compound	system	method	remark	result
amorphous In-Ga-O with In:Ga = 3:1	In atom (bonded to 5 O at 2.12 to 2.27 Å), quenched structure 6, no defects	HSE06 on r2SCAN geometries	such values missed their lab check, which had only other elements; a learned potential made the glass	¹¹⁵In C_Q -118 MHz
Si(100)-(2×1) surface made up of H–Si–Si–OH dimers with all OH groups on one side of the row	band of the N-C stretch of CH2 bonded to C and N (mixed with the N-C stretch of CH3 bonded to N; the higher in wavenumber of 2 such; 2 modes per cell) at the reacting site after the step O-H* + Hf(NEtMe)4 → O-Hf(NEtMe)3* + HNEtMe, 1.2 nm² supercell	DFT-PBEsol	the product may have lower forms	average length of the stretching bonds 1.461 angstrom
amorphous SiO2 with a surface OH density of 4.1 nm⁻²	etch step (*O)Si(OH)3 + H2O(g) + H2O(g) → *OH + H2O(g) + Si(OH)4(g) (H2O breaking the last Si-O back bond, with a second H2O as the proton's relay; once the site has reacted with 2 H2O), initial coordination shell of the reacting Si: 4 O at 1.62, 1.63, 1.63 and 1.63 Å, scissile bond 1.63 Å, supercell area 1.45 nm²	r2SCAN+rVV10	one patch of a glass that a learned potential made; one site of one small amorphous model; the saddle may be that of another motion; the surface is metastable, as it has a lower form	zero-point energy correction to the barrier relative to the adsorbed reactant 0.02 eV; change in zero-point energy from the separated reactants to the transition state 0.24 eV
In-Ga-Zn oxide (amorphous, 2:3:1 metal atomic ratio)	O atom (bonded to 1 In and 2 Ga; 2.74 Å from the defect) at an O vacancy holding two H (charge 0; as two H on metals; the missing O was bonded to 1 In and 2 Ga; nearest metals Ga at 1.8 Å, In at 2.2 Å, Ga at 2.4 Å, Ga at 3.4 Å and Ga at 3.8 Å)	DFT-r2SCAN	not checked against measurements; a learned potential made the glass; with the core hole its sign may differ	initial-state contribution to the O 1s binding energy shift from the average over O atoms in the defect-free film -0.23 eV; initial-state O 1s core-level binding energy shift relative to the same atom in the defect-free structure 0.03 eV